DFT results

At the r2SCAN meta-GGA level, Si-doped Σ11 (113)[11̄0] symmetric tilt grain boundary in bcc W (most stable interstitial site, solute coverage of 1 atom per 1.00 nm²) (remark: this method missed its lab check) shows a solute binding energy relative to a substitutional site in bulk W, negative if bound of -1.12 eV.